Calculated properties

Q: What does AM05 give for Ta on the W site (site 5 of 5) in MoN6W5 (P3m1) (1 in 20) (remark: doubtful: it includes the strain energy of another functional's geometry)?
A: The substitution energy is -1.01 eV.